DFT results

ScTi<sub>2</sub>N<sub>3</sub> (Immm) by r2SCAN+DMFT at 600 K with no U on the anions, paramagnetic, from the conductivity under 0.5 eV → DMFT plasma frequency from the optical conductivity below 0.5 eV 5.95 eV
Tb<sub>3</sub>Co<sub>2</sub>Zn<sub>3</sub> (Cmcm), double counting: fixed, bands: r2scan, kelvin: 600, wavelength: 5000 by r2SCAN+DMFT at 600 K with a fixed double counting, paramagnetic, from the conductivity under 0.5 eV → DMFT plasma frequency from the optical conductivity below 0.5 eV 4.20 eV
tetragonal Mn2Sb (P4/nmm) by r2SCAN+DMFT at 600 K with no U on the anions and a fixed double counting, paramagnetic, from the conductivity under 0.5 eV → DMFT plasma frequency from the optical conductivity below 0.5 eV 2.90 eV
NaTi<sub>2</sub>O<sub>4</sub> (Pnma) by r2SCAN+DMFT at 600 K with no U on the anions, paramagnetic, from the conductivity under 0.5 eV → DMFT plasma frequency from the optical conductivity below 0.5 eV 1.86 eV